Computed values

Calculations on a sheet of Ga2TeSe (+1% biaxial strain in its plane) with DFT (PBEsol) (remark: doubtful) yield a valence band maximum below the vacuum level of 5.53 eV. Calculations on a 2D form of ordered In0.5Ga0.5S0.25Se0.75 with HSE06@PBE (remark: doubtful) yield a valence band maximum below the vacuum level of 6.43 eV. Calculations on a sheet of PbSnO2 (+1.6% biaxial strain in its plane) with DFT-LDA yield a valence band maximum below the vacuum level of 4.79 eV. With SCAN, we obtain for a 2D form of gallium monoselenide a valence band maximum below the vacuum level of 6.02 eV. Calculations on a 2D form of antimony oxysulfide (uniaxial strain of +4.8% in the sheet plane, transverse to the shortest primitive vector) with DFT-LDA yield a valence band maximum below the vacuum level of 5.62 eV. Calculations on a 2D form of Al5InTe3Se3 (+1% equibiaxial in-plane strain) with DFT-LDA (remark: doubtful) yield a valence band maximum below the vacuum level of 5.51 eV. Calculations on a 2D form of MoSSe (uniaxial strain of +1.5% in the sheet plane, transverse to the shortest primitive vector) with r²SCAN+rVV10 (remark: doubtful) yield a valence band maximum below the vacuum level of 6.24 eV. Calculations on a 2D form of ScGeBiTe4 with HSE06 hybrid DFT (remark: doubtful) yield a valence band maximum below the vacuum level of 6.10 eV. With DFT (PBE), we obtain for a 2D form of ordered Hf0.5Zr0.5Se2 (+1% equibiaxial in-plane strain) a valence band maximum below the vacuum level of 5.57 eV. With r2SCAN meta-GGA, we obtain for a sheet of Bi5SbSeTe8 (-1% biaxial strain in its plane) a valence band maximum below the vacuum level of 5.39 eV. Calculations on a 2D form of ZrSnS4 (uniaxial strain of +1.5% in the sheet plane, transverse to the shortest primitive vector) with HSE06@PBE yield a valence band maximum below the vacuum level of 7.11 eV. With r2SCAN meta-GGA, we obtain for a sheet of HfSSe a valence band maximum below the vacuum level of 5.94 eV. Calculations on a 2D form of BiSb3SeTe5 with DFT-LDA (remark: doubtful) yield a valence band maximum below the vacuum level of 5.21 eV. With DFT (PBEsol), we obtain for a 2D form of ordered InTe0.5Se0.5 (uniaxial strain of -1% in the sheet plane, transverse to the shortest primitive vector) (remark: doubtful) a valence band maximum below the vacuum level of 5.24 eV. With r2SCAN meta-GGA, we obtain for a 2D form of ordered Hf0.5Zr0.5S2 (-1.5% equibiaxial in-plane strain) a valence band maximum below the vacuum level of 6.65 eV. With HSE06 hybrid DFT, we obtain for a 2D form of ZrSnSe4 (+0.75% equibiaxial in-plane strain) a valence band maximum below the vacuum level of 6.48 eV.